DFT results

When a (0001)-oriented surface of Ba8Mn3Os4WO24 (space group R-3m, No. 166) (another cut) is calculated with r²SCAN+U (remark: may be polar), the surface energy is 1.29 J/m². When the (100) surface of Sc2NiCu (space group P21/m) (no spin) is calculated with r2SCAN, the surface energy is 1.46 J/m². We ran r2SCAN on the (221) surface of SrO (space group Pm-3m) (remark: perhaps lowered by a distortion) and found that its surface energy is 0.81 J/m². When a (10-10)-oriented surface of Ta6Ni7Sn7 (space group R3, No. 146) (no spin) is calculated with r2SCAN, the surface energy is 1.90 J/m². When a (101)-oriented surface of Ca6Mg3Al (space group P21/m, No. 11) is calculated with r2SCAN, the surface energy is 0.65 J/m². When a (013)-oriented surface of K5NaHg3PbSn2 (space group Ama2, No. 40) is calculated with r²SCAN+rVV10, the surface energy is 0.42 J/m². We ran r²SCAN+rVV10 on a (103)-oriented surface of Th2N2Te (space group I4/mmm, No. 139) and found that its surface energy is 1.07 J/m². When a (10-10)-oriented surface of InGaS3 (space group P61, No. 169) is calculated with r²SCAN+rVV10, the surface energy is 0.58 J/m².